Simulation summary

Crystal; Symmetry; System; Theory; Result
β-B2CaH8; P42/m; boron-site aluminum, site fraction 1/8; DFT-r2SCAN; "theoretical largest eigenvalue gap in the neighborhood of the Fermi level 5.026 eV; theoretical occupied-unoccupied gap 5.026 eV"
tetragonal HfMgZnZr(110); P4mm; 4.4 Å slab; DFT-PBEsol; E_surf 1.47 J/m2
Mg2PdBi; P4/mmm; -; DFT-PBEsol; electronic DOS in a window of about ±0.2 eV centered on the Fermi energy 0.395 states/eV per atom
Ga2Sn4BiAs; I-4; -; DFT-HSE06; theoretical band gap 0.00 eV